DFT results

MgCd$_4$Se$_2$Te$_3$ [Cm], neutral Se-on-Te antisite defect (next to 3 Cd and 1 Mg), 30-atom cell, μ$_i$ = μ$_i$(pure element) / HSE06 hybrid DFT / formation enthalpy -0.39 eV